Computed values

* (001) face of silicon (2×1 structure, rest of the surface covered with H), band of the symmetric Si-H stretch of SiH3 bonded to Ge (one mode per cell) at the reacting site after the step SiH4(g) → SiH3* + H* (at the two atoms of one dimer (bare Si and bare Ge)), A_cell = 2.4 nm²: DFT-PBEsol (remark: the product may have lower forms) mean bond length ⟨r⟩ of the stretching bonds 1.499 Å
* (101) surface of α-cristobalite SiO2 with 4.9 Q³ silanols/nm², band of the Hf-O stretch of OH bonded to Hf (mixed with the Hf-O stretch of O bonded to two Hf; skeletal bend at Hf bonded to five O; one mode per cell) at the reacting site after the step Hf-O-H* + HfCl4 → Hf-O-HfCl3* + HCl (earlier: HfCl4 binds at O-H and loses Cl as HCl, then H2O replaces the grafted group's Cl with OH, releasing HCl (three times)), A_cell = 1.6 nm²: rev-vdW-DF2 (remark: the product may have lower forms) mean bond length ⟨r⟩ of the stretching bonds 1.971 Å
* β-Si3N4(0001) with 6.0 Si-H and 6.0 NH per nm², band of the antisymmetric Si-N stretch of NH bonded to two Si (mixed with the bend of SiH bonded to three N; bend of NH bonded to two Si; 9 modes per cell), A_cell = 1.5 nm²: rev-vdW-DF2 mean bond length ⟨r⟩ of the stretching bonds 1.725 Å
* hydroxylated α-Al2O3(0001) (15.3 bridging OH/nm²), band of the antisymmetric C-H stretch of CH3 bonded to Si (6 modes per cell) at the reacting site after the step O-H* + SiMe3(NMe2) → O-SiMe3* + HNMe2, A_cell = 1.4 nm²: DFT-PBEsol (remark: the product may have lower forms) mean bond length ⟨r⟩ of the stretching bonds 1.104 Å